Computed values

| Crystal | Symmetry | Case | Theory | Remark | ΔE_f [eV] |
|---|---|---|---|---|---|
| Nb6TaHf | Amm2 | neutral Nb vacancy (site 4 of 4), 32-atom cell, from the pure elements | r2SCAN+SOC | doubtful: it includes the strain energy of another functional's geometry | 2.6 |
| Al4PdSi | I41/amd | neutral Al vacancy, 48-atom cell, from the pure elements | BEEF-vdW | doubtful: it includes the strain energy of another functional's geometry | 0.9 |
| In2Na2GeSe6 | Cc | neutral Se vacancy (site 5 of 6), 44-atom cell, from the pure elements | hybrid DFT (HSE06) | - | 2.3 |
| ordered PbSe0.6Te0.4 | Immm | neutral Pb antisite on the Se site (site 1 of 2), 30-atom cell, from the pure elements | hybrid DFT (HSE06) | doubtful: it includes the strain energy of another functional's geometry | 3.0 |
| NaCaCoH6 | F-43m | neutral Na vacancy, 36-atom cell, from the pure elements | WC | doubtful: it includes the strain energy of another functional's geometry | 3.5 |
| CaMg3O4 | Pmmm | neutral O vacancy (site 2 of 3), 32-atom cell, from the pure elements | hybrid DFT (HSE06) | - | 6.7 |
| molybdenum oxytrichloride | C2 | neutral Cl vacancy (site 1 of 3), 30-atom cell, from the pure elements | r2SCAN+rVV10 | - | 3.2 |
| MoNb2Zr3N6 | P-6m2 | neutral Mo vacancy, 48-atom cell, from the pure elements | hybrid DFT (HSE06) | doubtful: it includes the strain energy of another functional's geometry | 0.8 |
| Sc2RuNi | Fm-3m | neutral Ni vacancy, 32-atom cell, from the pure elements | DFT-PBEsol | - | 1.5 |
| HgCd2Mg3Te6 | Cm | neutral Te vacancy (site 5 of 6), 36-atom cell, from the pure elements | DFT (r2SCAN) | - | 2.4 |
| Al4NAs3 | C2 | neutral H interstitial, 48-atom cell, from the pure elements | AM05 | doubtful: it includes the strain energy of another functional's geometry | -0.4 |
| Mg3Y3AgCuZn | P-6 | neutral Ag-on-Y antisite, 27-atom cell, from the pure elements | hybrid DFT (HSE06) | doubtful: it includes the strain energy of another functional's geometry | 1.2 |
| ordered WSe0.5Te1.5 | P-3m1 | neutral W antisite on the Te site (site 1 of 3), 48-atom cell, from the pure elements | rVV10 | - | 4.2 |
| SnZnSi2O7 | C2/c | neutral Sn self-interstitial, 44-atom cell, from the pure elements | PET-OMat-S (machine-learned potential) | - | 4.0 |
| Ta2W2Ru | I4/mmm | neutral Ru vacancy, 25-atom cell, from the pure elements | SevenNet-l3i5 (machine-learned potential) | - | 2.1 |
| Cu7P | Fm-3m | neutral P antisite on the Cu site (next to 12 Cu), 32-atom cell, P-rich | WC | doubtful: it includes the strain energy of another functional's geometry | -0.5 |
| Mo2TiGe6 | C222 | neutral Ti antisite on the Ge site (next to 5 Ge, 2 Mo and 3 Ti), 36-atom cell, from the pure elements | DFT (r2SCAN) | - | -0.4 |
| GaB4P4Sb | I-4 | neutral H interstitial, 30-atom cell, from the pure elements | N12 | doubtful: it includes the strain energy of another functional's geometry | 1.7 |
| MoRh2 | Cmcm | neutral Rh vacancy (next to 6 Mo and 6 Rh), 36-atom cell, Rh-rich | hybrid DFT (HSE06) | doubtful: it includes the strain energy of another functional's geometry | 3.1 |
| CuTlSe | P4/nmm | neutral Tl vacancy, 24-atom cell, from the pure elements | hybrid DFT (HSE06) | doubtful: it includes the strain energy of another functional's geometry | 0.6 |
| Co8Ge | I4/mmm | neutral Co vacancy (next to 11 Co and 1 Ge), 27-atom cell, Ge-rich | MACE-MPA-0 (machine-learned potential) | - | 1.5 |
| CdPb2SeTe2 | P-3m1 | neutral Cd antisite on the Pb site, 24-atom cell, from the pure elements | MACE-MPA-0 (machine-learned potential) | - | 0.3 |
| Ga8N7P | Cm | neutral Ga vacancy (site 4 of 6), 32-atom cell, from the pure elements | MACE-MPA-0 (machine-learned potential) | - | 2.6 |
| Pd3Fe | I4/mmm | neutral Pd vacancy (site 1 of 2), 32-atom cell, Fe-rich | DFT-PBEsol | - | 1.4 |
| Sc6Si2Te3Se | P-1 | neutral Se-on-Te antisite (site 1 of 2), 36-atom cell, from the pure elements | WC | doubtful: it includes the strain energy of another functional's geometry | -0.9 |
| In2FeTi6 | P-62m | neutral Ti vacancy (13-fold site), 27-atom cell, from the pure elements | DFT (r2SCAN) | - | 2.0 |
| InAlAsSb | P3m1 | neutral As-on-Sb antisite (next to 4 In), 32-atom cell, from the pure elements | PET-MAD-S 1.6 (machine-learned potential) | - | -0.4 |
| PtNi | P2/m | neutral Pt antisite on the Ni site (next to 6 Ni and 6 Pt), 36-atom cell, Ni-rich | PET-OMat-S (machine-learned potential) | - | 0.2 |
| Zn3Cd3SSe5 | P1 | neutral S self-interstitial, 24-atom cell, from the pure elements | hybrid DFT (HSE06) | - | 1.7 |
| TiInTlF6 | Cm | neutral F vacancy (site 1 of 4), 36-atom cell, from the pure elements | SevenNet-0 (machine-learned potential) | - | 4.1 |
| Ga5NAs4 | Imm2 | neutral As antisite on the Ga site (next to 4 As), 30-atom cell, from the pure elements | DFT (r2SCAN) | - | 2.4 |
| Bi2Ca4O | I4/mmm | neutral Ca vacancy (14-fold site), 35-atom cell, from the pure elements | hybrid DFT (HSE06) | doubtful: it includes the strain energy of another functional's geometry | 3.8 |